Computed values

HSE06 predicts that four-coordinate vacancy next to La in HfO₂ (Δμ(O) = −3 eV) (remark: Fermi level 2 eV below the conduction edge) has an E^f of 4.03 eV.